Simulation summary

Q³ α-cristobalite SiO2(101) surface (4.9 SiOH nm⁻²), band of the symmetric Si-Cl stretch of Cl bonded to Si (one mode per cell) at the reacting site after the step O-SiMe3* + SiCl4 → O-SiCl3* + SiMe3Cl (earlier: SiMe3(NMe2) binds at O-H and loses NMe2 as HNMe2), A_cell = 1.6 nm²
functional: DFT (PBEsol)
remark: the product may have lower forms
average length of the bonds undergoing the stretching vibration: 2.032 Å